With r²SCAN on HSE06 geometries, we obtain for a Rh_Ti center in rutile (TiO2) (charge +1, spin 1, about Cs symmetry, nucleus: Ti with 6 O at 1.82 to 2.16 Å, 3.66 Å from the atom with the most spin, mean of 2 alike) a local spin population from Voronoi analysis of -0.003 electrons. Calculations on an Ag_Si center in 4H-SiC (4H polytype, charge 0, spin 3/2, on the hexagonal site of Si, about C3v symmetry, nucleus: Si with 4 C at 1.85 to 1.88 Å, 3.12 Å from the atom with the most spin, mean of 3 alike) with DD-PBE0 on HSE06 geometries yield a local spin population from Voronoi analysis of 0.013 electrons. Calculations on S on N's site next to Ti on Al's site in wurtzite AlN in P63mc (charge +1, spin 1/2, about Cs symmetry, nucleus: Ti with 4 N at 1.91 to 2.38 Å and 1 S at 2.36 Å, part of the defect and with the most spin) with HSE06 yield a local spin population from Voronoi analysis of 0.839 electrons, a local s-channel spin population (PAW-sphere projection) of 0.006 electrons, an atomic p spin population ρp (PAW sphere) of 0.006 electrons and a d-projected spin magnetization within the atom's PAW sphere of 0.780 electrons. Calculations on a Zn_Mg center in MgO (charge +1, spin 1/2, about D2h symmetry, nucleus: Zn with 6 O at 2.02 to 2.13 Å, part of the defect, 2.02 Å from the atom with the most spin) with HSE06 yield a local spin population from Voronoi analysis of 0.111 electrons, a local s-channel spin population (PAW-sphere projection) of -0.019 electrons, an atomic p spin population ρp (PAW sphere) of -0.021 electrons and a d-projected spin magnetization within the atom's PAW sphere of 0.154 electrons. With DD-PBE0 on HSE06 geometries, we obtain for N_O-N_O in ordered Hf0.5Zr0.5O2 in Pc, no. 7 (polar orthorhombic phase, Hf and Zr in alternate (001) planes, charge -1, spin 1/2, on the O site with 2 Hf and 1 Zr at a mean 2.11 Å and the O site with 2 Hf and 2 Zr at a mean 2.19 Å, about C1 symmetry, nucleus: Hf with 6 O at 2.04 to 2.25 Å and 1 N at 2.17 Å, 2.17 Å from the atom with the most spin) (remark: this charge is never the stable one) a local spin population from Voronoi analysis of -0.004 electrons. Calculations on S_O-Sr_Hf in monoclinic HfO2 (charge -1, spin 1/2, on the O site with 3 Hf at a mean 2.08 Å, about C1 symmetry, nucleus: Hf with 7 O at 2.06 to 2.25 Å and 1 S at 2.73 Å, 2.73 Å from the atom with the most spin) with r²SCAN on HSE06 geometries (remark: this charge is never the stable one) yield a local spin population from Voronoi analysis of -0.006 electrons. With HSE06, we obtain for Mo_In-F_i in bixbyite In2O3 (charge 0, spin 1, on the In site with 6 O at a mean 2.19 Å, about C1 symmetry, nucleus: Mo with 6 O at 1.96 to 2.17 Å and 1 F at 2.07 Å, part of the defect and with the most spin) a local spin population from Voronoi analysis of 1.653 electrons, a local s-channel spin population (PAW-sphere projection) of 0.007 electrons, an atomic p spin population ρp (PAW sphere) of 0.001 electrons, a d-projected spin magnetization within the atom's PAW sphere of 1.502 electrons and an atomic f spin population ρf (PAW sphere) of 0.002 electrons. Calculations on a Nb_Ga center in GaP (charge +1, spin 1/2, about D2d symmetry, nucleus: Nb with 4 P at 2.42 Å, part of the defect and with the most spin) with PBEsol on HSE06 geometries yield a local spin population from Voronoi analysis of 0.722 electrons. With PBEsol on HSE06 geometries, we obtain for a Si_Y center in cubic Y2O3 in Ia-3, no. 206 (charge +2, spin 1/2, on the Y site with 6 O at a mean 2.28 Å, about C1 symmetry, nucleus: Si with 4 O at 1.68 to 1.69 Å, part of the defect, 2.97 Å from the atom with the most spin) a local spin population from Voronoi analysis of -0.002 electrons. Calculations on Si_Zr-Ti_Zr in monoclinic ZrO2 (charge -1, spin 1/2, about C1 symmetry, nucleus: Zr with 7 O at 2.07 to 2.25 Å, 3.37 Å from the atom with the most spin) with r²SCAN on HSE06 geometries yield a local spin population from Voronoi analysis of 0.004 electrons. With HSE06, we obtain for an Os_Sn center in rutile SnO2 (charge +3, spin 1/2, about D2h symmetry, nucleus: Sn with 6 O at 2.03 to 2.23 Å, 3.8 Å from the atom with the most spin, mean of 4 alike) a local spin population from Voronoi analysis of 0.002 electrons, an atomic p spin population ρp (PAW sphere) of 0.001 electrons and a d-projected spin magnetization within the atom's PAW sphere of 0.002 electrons. With DD-PBE0 on HSE06 geometries, we obtain for Ca_Ga-V_O in beta-Ga2O3 (charge +3, spin 1, on the Ga site with 4 O at a mean 1.84 Å and the O site with 3 Ga at a mean 1.91 Å, about C1 symmetry, nucleus: Ga with 6 O at 1.92 to 2.07 Å, 2.07 Å from the atom with the most spin, mean of 2 alike) a local spin population from Voronoi analysis of -0.006 electrons.